Simulation summary

hexagonal zirconium (space group P63/mmc, no. 194), Ir interstitial migration / r2SCAN meta-GGA / magnetic moment of Ir (in the lowest state): 0 μB / relaxation volume (in the lowest state): 20.9 Å³ / shortest Ir-Zr distance (in the lowest state): 2.54 Å
hexagonal vanadium aluminum carbide (space group P63/mmc, no. 194), Ir interstitial migration / r2SCAN meta-GGA / magnetic moment of Ir (at the transition state): 0 μB / relaxation volume (at the transition state): 19.0 Å³ / shortest Ir-Al distance (at the transition state): 2.21 Å / shortest Ir-V distance (at the transition state): 2.56 Å